DFT results

According to r²SCAN, the (11-20) surface of wurtsalt ZnZrN2 (P3m1) has a surface energy of 1.6 J/m2. According to HSEsol, BaHgGeTe₄ (Ama2) has a magnetic moment of 0.0 μB/atom.